Compound, Symmetry, Case, Method, Remark, Net spin moment of the cell [μB], Largest spin moment on one atom [μB]
CaMg2S3O12, P63/m, "Li substituting for Mg, 1 in 4", TPSS, -, 0.999, 0.057
lithium tantalum niobium oxide Li2TaNbO6, "R3, #146", "neutral Li on the Nb site, 40-atom supercell", PBE, -, 4, 0.720
ordered Sn0.5Si2.5N4, "R-3m, #166", "neutral N-site vacancy (next to 4 Si), 28-atom supercell", PBEsol, "doubtful: the moment doesn't fit the electron count, so bands are partly filled on this k-mesh", 0.614, 0.110
Bi3SbTe6, -, "Mn substituting for Bi (site 1 of 3) in a sheet, 1 out of 6", PBE, -, 4, 3.797
yttrium scandium nitride YSc4N5, "C2/m, #12", "neutral Sc-site vacancy (site 2 of 2), 30-atom supercell", LDA, "doubtful: the moment doesn't fit the electron count, so bands are partly filled on this k-mesh", 1.149, 0.236
hafnium tin sulfide HfSnS4, "P-3m1, #164", "Nb substituting for Hf, 1 out of 4", LDA, "doubtful: the moment doesn't fit the electron count, so bands are partly filled on this k-mesh", 0.661, 0.320
copper indium aluminum oxide Cu3In2AlO6, "C2/m, #12", "neutral Cu-site vacancy (4-fold site), 36-atom supercell", r2SCAN, -, 1, 0.178
InGaAlSb3, Cm, "neutral Sb interstitial, 36-atom cell", HSE06, doubtful, 0.500, 0.057